Simulation summary

HSE06@PBE predicts that a neutral O vacancy (next to 4 Mg and 2 Zn) in Mg4ZnO5 (space group I4/m) (40-atom cell) has a calculated largest energy gap near the Fermi level of 3.271 eV and a calculated E_LUMO − E_HOMO of 3.271 eV.
RPBE predicts that sulfur on the phosphorus site (S_P) (site 2 of 4) in GaAl4P4As (space group Cm) (1/12 substitution) has a calculated largest energy gap near the Fermi level of 1.538 eV and a calculated E_LUMO − E_HOMO of 0.000 eV.
SCAN predicts that vanadium on the tungsten site in 3R-WS2 (25% V-doped) has a calculated largest energy gap near the Fermi level of 0.769 eV and a calculated E_LUMO − E_HOMO of 0.000 eV. Measurements on undoped WS2 (3R, R3m) find an optical gap of 2.07 eV.
mBJ predicts that Mg2Zn4S3Te3 (space group P3m1) has a calculated largest energy gap near the Fermi level of 1.903 eV and a calculated E_LUMO − E_HOMO of 1.903 eV.